Crystal, Space group, Theory, Result
SrBiO3, C2/m, r2SCAN, Vzz(Sr) -5.86 ×10²¹ V/m²; electric field gradient asymmetry η at the strontium nucleus 0.62; Sr quadrupolar coupling constant CQ (absolute value) 43.2 MHz; maximum strontium nuclear quadrupole resonance (NQR) frequency 6.97 MHz
hexagonal DyMn6Ge6, "P6/mmm, No. 191", r2SCAN, imaginary part of the dielectric constant due to interband transitions at 0.5 eV 54; imaginary part of the dielectric constant due to interband transitions at 0.75 eV 31; imaginary part of the dielectric constant due to interband transitions at 1 eV 34; imaginary part of the dielectric constant due to interband transitions at 1.25 eV 31; imaginary part of the dielectric constant due to interband transitions at 1.5 eV 28; imaginary part of the dielectric constant due to interband transitions at 2 eV 24
trigonal Rb2CeCl6, "P-3m1, No. 164", r²SCAN+rVV10 shifted to the HSE06 gap, index of refraction at 589 nm for light polarized perpendicular to the c-axis 1.88; index of refraction along c at a wavelength of 589 nm 1.82
hexagonal La3Ir2PtZn3, "P-62m, No. 189", r2SCAN, n(Pt 5d) per atom summed over filled states 9.2; occupied Pt 5d band center relative to the Fermi level -3.33 eV; n(Zn 3d) per atom summed over filled states 10; occupied Zn 3d band center relative to the Fermi level -7.26 eV
triclinic Li2AlVO4, "P-1, No. 2", r²SCAN+U shifted to the HSE06 gap, "E_onset (direct absorption, α = 1/μm) 3.01 eV; calculated absorption onset relative to the band gap 0.06 eV; E_onset (direct absorption, α = 10/μm) 3.01 eV; direct optical absorption coefficient α at λ = 589 nm 0.00 per μm; ideal solar conversion efficiency of a 0.5 micron thick PV cell without phonon-assisted absorption 4.1 %"
YHf5, P-62m, r2SCAN, imaginary part of the dielectric constant due to interband transitions at 0.5 eV 33; imaginary part of the dielectric constant due to interband transitions at 0.75 eV 35; imaginary part of the dielectric constant due to interband transitions at 1 eV 43; imaginary part of the dielectric constant due to interband transitions at 1.25 eV 33; imaginary part of the dielectric constant due to interband transitions at 1.5 eV 26; imaginary part of the dielectric constant due to interband transitions at 2 eV 25
monoclinic CoPtTe4, "P2/m, No. 10", r²SCAN+rVV10, density of states at the Fermi level with spin-orbit coupling 0.25 per eV per atom
Ca2HgAs2, Cmc21, r²SCAN+rVV10, Pugh's ratio B/G 1.71; speed of sound (longitudinal) 3.85 km/s; transverse acoustic velocity 2.21 km/s; mean sound speed 2.46 km/s; Debye characteristic temperature 250 K; minimum lattice contribution to the thermal conductivity 0.54 W/mK
trigonal Au4Ga3Sb3, "P3m1, No. 156", HSE06, calculated Eg^SOC 0.00 eV
InPuO4, Cmmm, r²SCAN+U, n(In 5s) per atom summed over filled states 0.5; occupied In 5s band center relative to the valence band maximum -5.43 eV; n(In 5p) per atom summed over filled states 0.7; occupied In 5p band center relative to the valence band maximum -3.68 eV; n(Pu 6d) per atom summed over filled states 1.5; occupied Pu 6d band center relative to the valence band maximum -3.45 eV
orthorhombic Rh7Sn3B2, "Cmmm, No. 65", r2SCAN, L* value 80; CIELAB a* 2; CIE 1976 b* coordinate 6; chroma (C*ab) 6
rhombohedral SrRhCuIn, "R3m, No. 160", r2SCAN, C11 132 GPa; C12 81.5 GPa; C13 18.8 GPa; C33 77.6 GPa; C44 13.1 GPa; C14 -1.4 GPa